## Ni$_{6}$PdCu$_{5}$ (Immm, no. 71)
r2SCAN results
V$_{zz}$ at the Pd nucleus: 0.86 ×10²¹ V/m²
asymmetry parameter η of the Pd EFG tensor: 0.35
absolute value of eQV_zz/h at the palladium nucleus: 13.8 MHz
highest ν$_{NQR}$(Pd): 4.04 MHz

## AgAu$_{6}$Al$_{2}$ (C2/m, no. 12)
r2SCAN results
V$_{zz}$ at the Ag nucleus: -5.57 ×10²¹ V/m²
asymmetry parameter η of the Ag EFG tensor: 0.35
V$_{zz}$ at the Al nucleus: 1.18 ×10²¹ V/m²
asymmetry parameter η of the Al EFG tensor: 0.08
absolute value of eQV_zz/h at the aluminum nucleus: 4.18 MHz
highest ν$_{NQR}$(Al): 1.25 MHz